{"formula": "grain boundary diffusion of Zn along the Σ3(111)[1-10] symmetric tilt boundary of fcc Rh", "xc": "DFT (r2SCAN)", "remark": "this method missed its lab check", "Em of the Zn–vacancy complex on Rh sites, ∥ [1-10] [eV]": 1.62, "Em of the Zn–vacancy complex on Rh sites, ∥ [11-2] [eV]": 1.62}